Crystal  Symmetry  System  Functional  Remark  Result
rock salt AlN with Sc on 41.7% of the cation sites  -  stress-free, one quasi-random Al28Sc20N48 cell  PBEsol  the same calculation in r2SCAN+rVV10 missed its lab check  energy difference from the wurtzite phase, E − E_wurtzite -90.7 meV per formula unit
gas-phase HfCl2I fragmenting into HfClI and atomic chlorine  -  -  CCSD(T)//ωB97X-D3(BJ)  not checked against measurements  bond dissociation energy (BDE) at 0 K 5.13 eV
gaseous ZrH⁺  -  triplet, cation of: zirconium monohydride  ωB97M-V//ωB97X-D3(BJ)  the singlet is spin-contaminated, so the true gap is probably about twice this  singlet–triplet electronic energy gap (E_S − E_T) 0.22 eV
zinc-blende boron monophosphide  F-43m, No. 216  point defect Ga_B, neutral point defects, number density 1·10²⁰ cm⁻³  HSE06 (partly with r2SCAN force constants) + T-matrix and Boltzmann transport  the same calculation in r2SCAN missed its lab check  phonon thermal conductivity at 300 K with the defect's mass mismatch but unchanged force constants 191 W/(m K); lattice thermal conductivity at 300 K with defect scattering from force-constant changes only 334 W/(m K)
amorphous In-Ga-Zn oxide (In:Ga:Zn = 1:3:6)  -  O atom (bonded to 1 In, 1 Ga and 1 Zn; 1.61 Å from the defect) at interstitial H (charge +1; as a hydroxyl; nearest metals Ga at 2.4 Å, In at 2.6 Å, In at 2.6 Å, Zn at 2.7 Å and Zn at 2.9 Å)  HSE06 on r2SCAN geometries  such values missed their lab check; a learned potential made the glass  ¹⁷O QCC (C_Q) -5.04 MHz
β-trisilicon tetranitride  P63/m, No. 176  v_N-v_Si associate, N site with 3 Si ligands, mean bond length 1.74 Å, net spin moment 1 μB when the charge is 0 and 0 μB when it is -1, metastable geometry at charge 0  HISS  such barriers missed their lab check, and real ones can be far lower  height of the crossing point above the initial-state minimum in the configuration coordinate diagram, hole capture at q = -1 0.19 eV; nonradiative hole capture barrier in the Marcus approximation, charge state -1 before capture 0.15 eV
(001)-oriented Si with an otherwise H-saturated 2×1 surface reconstruction  -  reaction SnH3* + H* → SnH2* + H2(g) (elimination from an adsorbed fragment; the group's H leaves with the other site's H) at the two atoms of one dimer (Ge-SnH3 and Ge-H), A_cell = 2.36 nm²  r2SCAN+rVV10  its k-points omit Γ, so the gap may be too wide  computed initial band gap E_g of the thin slab with its surface states 1.99 eV; computed thin-slab band gap with surface states for the activated complex 1.09 eV
a-InGaZnO4 (low density, 5.24 g/cc)  -  O atom (bonded to 2 Ga and 1 Zn; 3.71 Å from the defect) at interstitial H (charge -1; as a hydroxyl; nearest metals Ga at 2.5 Å, In at 2.8 Å, Zn at 3.1 Å, Ga at 3.2 Å and Zn at 5.4 Å)  r2SCAN  such values missed their lab check; a learned potential made the glass; it may ionize in a larger cell; metals trap two of the electrons, and in HSE06 such forms are almost never as stable as charge +1; includes a lasting rearrangement of the glass  ¹⁷O QCC (C_Q) 5.07 MHz; asymmetry parameter η of the electric field gradient tensor 0.41
Pca21-phase ZrO2 with silicon on 6.25% of its cation sites and charge-uncompensated vacancies on 1.56% of its O sites  -  0 GPa, Zr30Si2O63 quasirandom supercell, single configuration  r2SCAN+rVV10  not checked against measurements  unit-cell dimension a 5.285 Å; b-axis lattice parameter 5.044 Å; unit-cell edge c 5.049 Å
monoclinic gallia  -  N_O-v_Ga associate, charge +3, spin 1/2, on the Ga site with 4 O at a mean 1.84 Å and the O site with 3 Ga at a mean 1.91 Å, about Cs symmetry, nucleus: Ga with 5 O at 1.89 to 2.04 Å, 3.22 Å from the atom with the most spin  HSE06  -  ⁶⁹Ga quadrupole coupling constant 16.9 MHz; η_Q 0.73; spin density integrated over the atom's Voronoi cell 0.003 electrons; s-orbital spin population in the atom's PAW sphere 0.001 electrons; atomic p spin population ρ_p (PAW sphere) 0.001 electrons; N_d↑ − N_d↓ in the atom's PAW sphere 0.001 electrons
bare Mo(110)  -  reaction HfCl4 → HfCl3* + Cl* at a full inhibitor layer of (dimethylamino)trimethylsilane (bound by SiMe3(NMe2) → SiC5H14N* + ½ H2; 2.0 per nm²), less one molecule per cell,, 1.54 nm² cell  r2SCAN+rVV10  -  net Bader charge of the reacting Mo atom at the TS 0.04 e; net Bader charge of the reacting Hf atom at the TS 1.78 e; net Bader charge of the reacting Cl atom at the TS -0.69 e
AlN(0001), with OH on three in four of the top Al atoms and H2O on the rest  -  band of the O-H stretch of hydrogen-bonded OH bonded to Al (one mode per cell), 1.0 nm² cell  r2SCAN+rVV10  the slab has an unscreened polarization field; noisy force constants  harmonic frequency 3669 cm-1; harmonic wavenumber after deuteration (H → D) 2670 cm-1
gallium(III) nitride (GaN)  -  point defect Pd_Ga, net magnetization 2 μB (q = -1), 1 μB (q = -2)  HISS  such values missed their lab check  Franck–Condon shift d_FC in charge state -1, from the geometry of charge state -2 0.61 eV; Huang–Rhys factor for lattice relaxation after the charge-state change -2 → -1, evaluated in charge state -1 11; accepting-mode phonon energy ħΩ for charge state -1, along the -1/-2 configuration coordinate 49 meV; Franck–Condon shift d_FC in charge state -2, from the geometry of charge state -1 0.60 eV; Huang–Rhys factor for lattice relaxation after the charge-state change -1 → -2, evaluated in charge state -2 12; accepting-mode phonon energy ħΩ for charge state -2, along the -1/-2 configuration coordinate 45 meV
diamond cubic Si  Fd-3m  Al on Si's site next to interstitial H, charge 0, Cs symmetry, local vibrational mode: the 2nd highest of 2  r2SCAN  less sure, as it changed much in a smaller cell  deuterium isotopic shift Δν in the harmonic approximation (D substituted for the defect H) -171.1 cm-1; H/D wavenumber ratio in the harmonic approximation on deuteration of the defect 1.290; isotopic shift Δν in the harmonic approximation (³⁰Si relative to ²⁸Si at a site 1.51 Å from the H of the defect) -2.5 cm-1
gas-phase reaction Zr(tBu)4 → ZrH(tBu)3 + Me2C=CH2  -  -  transition-state theory on r2SCAN-D4//PBE0-D3(BJ)  not checked against measurements  log10 k_uni (s⁻¹) in the high-pressure limit at 200 °C -2.2; log10 k_uni (s⁻¹) in the high-pressure limit at 300 °C 0.5; log10 k_uni (s⁻¹) in the high-pressure limit at 400 °C 2.4
elementary step W(CH3)3* + * → W(CH3)2* + CH3* on W(110)  -  -  r2SCAN+rVV10//rev-vdW-DF2  the same calculation in rev-vdW-DF2 missed its lab check  activation energy from the adsorbed reactant 0.20 eV